First-principles data

ilmenite-type manganese metastannate / r2SCAN / modulus of rigidity (G): 54 GPa / modulus of elasticity in tension: 145 GPa
ordered In0.5Al0.5N [Pmc21, #26], (010) slab / r2SCAN / ionization energy: 5.2 eV